With LDA on r²SCAN+rVV10 geometries, we obtain for a free-standing (111) film of 5 cation layers cut from polar orthorhombic (Pca21) ZrO2 (polar axis c, with 4 H2O taken up on each face per 46 Å² cell) (remark: not checked against measurements; includes the effect of the field from its faces' net charge) an excess energy per surface area (mean of both faces, relative to the crystal and free H2O at 0 K) of -0.596 J/m² and an energy relative to the bulk monoclinic (P21/c) phase and free H2O at 0 K of -130.1 meV per cation. With LDA on r²SCAN+rVV10 geometries, we obtain for a free-standing (101) film of 5 cation layers cut from tetragonal (P42/nmc) HfO2 (indexed on a 3.6 × 3.6 × 5.2 Å cell, with 4 × (O added as a peroxide) on each face per 45 Å² cell) (remark: not checked against measurements; the film left that phase as it relaxed, and what it became depends on the search) an excess energy per surface area (mean of both faces, relative to the crystal and free O2 at 0 K) of 1.604 J/m², an energy relative to the bulk monoclinic (P21/c) phase and free O2 at 0 K of 562.1 meV per cation, an energy change from the bare film (per O added as a peroxide, taking up O2, negative if favorable) of 0.088 eV and a magnitude of the difference between its faces' vacuum levels of 0.13 eV. With PBEsol on r²SCAN+rVV10 geometries, we obtain for an unsupported 8-cation-layer (101) slab cleaved from ferroelectric o-Hf0.5Zr0.5O2 (Pca21) (polar axis c, Hf and Zr in alternate planes, at -3% biaxial strain, bare, faces named by its polarization as cut) (remark: not checked against measurements; the film left that phase as it relaxed, and what it became depends on the search) an excess energy per surface area (mean of both faces, relative to the equally strained crystal) of 1.742 J/m², an energy relative to the bulk monoclinic (P21/c) phase without strain of 594.9 meV per cation and a vacuum level at the polarization's positive face minus that at its negative face of -0.16 eV.